| Compound | Symmetry | Functional | ΔH_mix relative to YSc4GaN6 (P3m1) and YSc4AlN6 (P3m1) [meV atom⁻¹] |
|---|---|---|---|
| monoclinic GaAlSc8Y2N12 | Cm, monoclinic | HSE06 | 0.182 |